Computed values

We ran r2SCAN+rVV10 on the reaction Mo(MeCp)(CO)2(NO) → Mo(MeCp)(CO)2* + NO* (Mo(MeCp)(CO)2(NO) = dicarbonyl(methylcyclopentadienyl)(nitrosyl)molybdenum) on clean TiN(100) surface (1.16 nm² supercell) (remark: a structure isn't fully relaxed) and found that its Mo–N separation at the saddle point for the bond that breaks is 2.63 Å and its TS imaginary frequency (lower bound) is 234 1/cm. When the reaction Mo(NMe2)4 → Mo(NMe2)3* + NMe2* (Mo(NMe2)4 = tetrakis(dimethylamido)molybdenum) on bare (0001) face of ruthenium (1.01 nm² supercell) is calculated with r2SCAN+rVV10 (remark: a structure isn't fully relaxed; crowded by its periodic images), the Mo–N separation at the saddle point for the bond that breaks is 2.81 Å and the TS imaginary frequency (lower bound) is 68 1/cm.